With DFT-r2SCAN, we obtain for CaAg2Zn9 (C2/m, No. 12) a length of lattice vector a of 8.925 Å, a lattice constant b of 5.153 Å and a lattice parameter c of 8.785 Å.

With DFT-r2SCAN, we obtain for the point defect P_C (4-fold site) in Al6C3N2 (R-3m, No. 166) (substitution level 1/12) a length of lattice vector a of 3.291 Å, a lattice parameter c of 40.46 Å, an average bond length at the dopant site (4 nearest neighbors) of 2.190 Å and a volumetric strain based on volume per atom of 2.647 %.

Calculations on Ag2In2GeO6 (C2/m, No. 12) with DFT-r2SCAN yield a length of lattice vector a of 5.443 Å, a lattice constant b of 9.486 Å, a lattice parameter c of 6.269 Å, a D_calc of 6.344 g/cm3, an average nearest-neighbor distance ⟨dNN⟩ of 1.998 Å and a lattice angle β of the conventional cell of 96.71 degrees.

Calculations on the point defect Co_Rh in Rh2In9 (P2_1/c, No. 14) (substitution level 1/8) with DFT-r2SCAN yield a length of lattice vector a of 6.997 Å, a lattice constant b of 7.048 Å, a lattice parameter c of 9.741 Å, an average bond length at the dopant site (9 nearest neighbors) of 2.745 Å and a volumetric strain based on volume per atom of -0.468 %.

Calculations on SrZrPI (R3m) with DFT-r2SCAN yield a length of lattice vector a of 4.101 Å, a lattice parameter c of 22.75 Å, a D_calc of 5.061 g/cm3, an average nearest-neighbor distance ⟨dNN⟩ of 2.847 Å and a shortest interatomic distance d_min of 2.596 Å.

With DFT-r2SCAN, we obtain for ScCu2O4 (I41/a) a length of lattice vector a of 5.430 Å and a lattice parameter c of 9.353 Å.

Calculations on Zr5N2 (P-1, No. 2) with DFT-r2SCAN yield a length of lattice vector a of 5.524 Å, a lattice constant b of 6.246 Å and a lattice parameter c of 7.759 Å.

Calculations on the point defect Au_Ru (next to 3 La and 6 Mg) in MgLaRu (P31m, No. 157) (substitution level 1/9) with DFT-r2SCAN yield a length of lattice vector a of 7.386 Å, a lattice parameter c of 4.252 Å, an average bond length at the dopant site (9 nearest neighbors) of 2.925 Å and a volumetric strain based on volume per atom of 1.462 %.